We ran DFT-PBEsol on monoclinic Mn₂TaS₄ (C2/m) and found that its formation enthalpy is -0.77 eV atom⁻¹. We ran DFT-r2SCAN on rhombohedral CsRb₃Gd₄Se₈ (R-3m) and found that its formation enthalpy is -2.00 eV atom⁻¹. We ran PET-OMat-S (machine-learned potential) on rhombohedral Mg₂AuZn₃ (R-3m) and found that its lowest zone-center optical phonon frequency (negative if imaginary) is 39.38 1/cm. When orthorhombic HfSn₂ (Cmcm) is calculated with DFT-PBEsol (remark: doubtful), the N(E) within ~0.2 eV of E_F is 0.369 states/eV per atom. When trigonal Hg₃Zn₃S₄Se₂ (P3m1) (-0.75% strain applied along the [11-20] axis) is calculated with Stillinger-Weber (force field), the strain energy per atom is 0.301 meV per atom and the longitudinal stress in uniaxial tension (+) or compression (−) is -0.557 GPa. We ran DFT (LDA) on CsCl-type TiIr (P = 12 GPa) and found that its R at 589 nm is 45.91 %, its refractive index at a wavelength of 589 nm is 3.766, its extinction coefficient k at 589 nm is 2.266, its refractive index at a wavelength of 193 nm is 1.135 and its extinction coefficient k at 193 nm is 2.615. When tetragonal Cd₅S₄Se (I4/m) (+2% [001] uniaxial strain, lateral dimensions fixed) is calculated with vdW-DF-C09, the strain energy per atom is 3.614 meV per atom and the longitudinal stress in uniaxial tension (+) or compression (−) is 2.753 GPa. When orthorhombic Mg₃ZnO₄ (Cmmm) (fixed Mg₃MnO₄ cell) is calculated with DFT-PBEsol, the Hill-averaged shear modulus G_H is 95.78 GPa, the isotropic Young's modulus in the Voigt–Reuss–Hill (VRH) scheme is 236.0 GPa, the Poisson's ratio (Voigt–Reuss–Hill average) is 0.232, the isotropic aggregate V_P is 7.962 km s⁻¹, the speed of sound (shear waves, polycrystal) is 4.702 km s⁻¹ and the θ_D from the mean sound velocity is 727.4 K.